1. ScTi2TaN4 [I4/mmm, no. 139], (100)-oriented surface, slab: large: RPBE energy of hydrogen adsorption with the revised Perdew–Burke–Ernzerhof (RPBE) functional -0.30 eV
2. Ta8Nb8InSe7 [P4mm, no. 99], (001)-oriented surface, slab: large: RPBE (remark: relaxed again to a c axis 29% longer than its try's) energy of hydrogen adsorption with the revised Perdew–Burke–Ernzerhof (RPBE) functional 0.24 eV, energy of nitrogen adsorption with the revised Perdew–Burke–Ernzerhof (RPBE) functional -1.29 eV, difference in energy of adsorption (H minus N) at the GGA-RPBE level 1.53 eV
3. Ti4WMoBi2 [P4/mmm, no. 123], (001)-oriented surface: RPBE energy of hydrogen adsorption with the revised Perdew–Burke–Ernzerhof (RPBE) functional -0.63 eV
4. Tb3Pd3Ga8 [Immm, no. 71], (001)-oriented surface: RPBE energy of hydrogen adsorption with the revised Perdew–Burke–Ernzerhof (RPBE) functional -0.14 eV
5. Ru4ZnAl2Sn [P4/mmm, no. 123], (112)-oriented surface: RPBE energy of hydrogen adsorption with the revised Perdew–Burke–Ernzerhof (RPBE) functional -0.58 eV, DFT-RPBE OH adsorption energy -0.30 eV, relative adsorption energy E_ad(H) − E_ad(OH) at the RPBE level -0.28 eV
6. Li2NiZnSb2 [I-42d], (102) surface: RPBE energy of hydrogen adsorption with the revised Perdew–Burke–Ernzerhof (RPBE) functional -0.10 eV
7. MgAgAs-type ScAuSn, (100)-oriented surface: RPBE energy of hydrogen adsorption with the revised Perdew–Burke–Ernzerhof (RPBE) functional -0.13 eV, energy of sulfur adsorption with the revised Perdew–Burke–Ernzerhof (RPBE) functional -1.24 eV, difference in energy of adsorption (H minus S) at the GGA-RPBE level 1.11 eV
8. Ni4TlPb4Bi8 [P21], (010) surface, slab: large: RPBE (remark: relaxed again to a b axis 7% longer than its try's) energy of hydrogen adsorption with the revised Perdew–Burke–Ernzerhof (RPBE) functional 0.70 eV
9. BiNb2S4 [R-3m, no. 166], (0001)-oriented surface: RPBE energy of hydrogen adsorption with the revised Perdew–Burke–Ernzerhof (RPBE) functional 0.18 eV
10. L21 ScAg2In, (110)-oriented surface, slab: large: RPBE energy of hydrogen adsorption with the revised Perdew–Burke–Ernzerhof (RPBE) functional -0.22 eV, DFT-RPBE CO adsorption energy -1.09 eV, relative adsorption energy E_ad(H) − E_ad(CO) at the RPBE level 0.87 eV
11. Ni2AuSn4 [R-3m, no. 166], (0001)-oriented surface, slab: large: RPBE energy of hydrogen adsorption with the revised Perdew–Burke–Ernzerhof (RPBE) functional 0.15 eV, DFT-RPBE CO adsorption energy -0.53 eV, relative adsorption energy E_ad(H) − E_ad(CO) at the RPBE level 0.68 eV
12. Ta3Au2 [I4/mmm], (001) surface, slab: large: RPBE energy of hydrogen adsorption with the revised Perdew–Burke–Ernzerhof (RPBE) functional 0.10 eV, energy of chlorine adsorption with the revised Perdew–Burke–Ernzerhof (RPBE) functional -0.73 eV, difference in energy of adsorption (H minus Cl) at the GGA-RPBE level 0.83 eV
13. ZrW4Zn [P4/nmm, no. 129], (001)-oriented surface, slab: large: RPBE energy of hydrogen adsorption with the revised Perdew–Burke–Ernzerhof (RPBE) functional -0.14 eV, energy of nitrogen adsorption with the revised Perdew–Burke–Ernzerhof (RPBE) functional -0.40 eV, difference in energy of adsorption (H minus N) at the GGA-RPBE level 0.25 eV
14. NbP2 [C2/m], slab: large: RPBE (remark: −0.06 eV on another face) energy of hydrogen adsorption with the revised Perdew–Burke–Ernzerhof (RPBE) functional -0.47 eV
15. GaCr2O5 [Cmcm, no. 63], (110)-oriented surface: RPBE energy of hydrogen adsorption with the revised Perdew–Burke–Ernzerhof (RPBE) functional -0.68 eV
16. VCo3Cu [R-3m, no. 166], (0001)-oriented surface, slab: large: RPBE energy of hydrogen adsorption with the revised Perdew–Burke–Ernzerhof (RPBE) functional -0.15 eV, energy of sulfur adsorption with the revised Perdew–Burke–Ernzerhof (RPBE) functional -0.95 eV, difference in energy of adsorption (H minus S) at the GGA-RPBE level 0.80 eV